Calculated properties

Crystal  Symmetry  Case  Method  Elastic strain energy [meV/atom]  Average in-plane stress (σxx + σyy)/2 (tensile > 0) [GPa]
cubic LaAlO3  Pm-3m  +1.5% biaxial strain in the (110) plane  SCAN  6.601  6.692
rock-salt InN  Fm-3m  +1.5% biaxial strain in the (001) plane  RPBE  3.980  3.214
ScInY2O6  R3  -1% biaxial strain in the (10-10) plane  PET-OMat-S (machine-learned potential)  1.750  -2.066
Li3V3S5Se  Cm  +0.75% biaxial strain in the (001) plane  PET-OMAD-S (machine-learned potential)  0.785  1.129